DFT results

| Formula | System | Method | Remark | Result |
|---|---|---|---|---|
| vacuum-separated HfO₂ (101) slab containing 8 cation planes and constructed from the non-centrosymmetric orthorhombic structure (space group Pca2_1) | polarization axis c, -1.5% applied biaxial strain, 1 OH⁻ bound to the positively poled surface and as many H⁺ to the negatively poled one per 35 Å² cell | r2SCAN+rVV10 | not checked against measurements | cation interlayer relaxation Δd_1,2 vs. bulk (counted from the P+ surface) -8.8 %; cation interlayer relaxation Δd_2,3 vs. bulk (counted from the P+ surface) 0.0 %; cation interlayer relaxation Δd_3,4 vs. bulk (counted from the P+ surface) 0.1 %; cation interlayer relaxation Δd_4,5 vs. bulk (counted from the P+ surface) 0.2 %; cation interlayer relaxation Δd_5,6 vs. bulk (counted from the P+ surface) -1.5 %; cation interlayer relaxation Δd_6,7 vs. bulk (counted from the P+ surface) 4.9 % |
| substrate-free ZrO₂ film 5 cation layers thick, cut parallel to the (111) plane of the cubic Fm-3m crystal | at +1.5% biaxial strain, bare, held to its symmetry | r2SCAN+rVV10 | this method missed its lab check; keeps its phase only while its symmetry is held | relative change in interlayer spacing from the bulk value for cation layers 1 and 2 (layer 1 at the surface, mean of the two faces) -1.6 %; relative change in interlayer spacing from the bulk value for cation layers 2 and 3 (layer 1 at the surface, mean of the two faces) 0.5 % |
| a free-standing (001) film of 2 cation layers cut from polar orthorhombic (Pca21) Hf0.5Zr0.5O2 | polar axis c, Hf and Zr in alternate planes, with 1 × (OH⁻ added on the positive face and H⁺ added on the negative face) per 26 Å² cell | r2SCAN+rVV10 | not checked against measurements; it may have no barrier to the lower form; only metastable | cation interlayer relaxation Δd_1,2 vs. bulk (counted from the P+ surface) -5.9 % |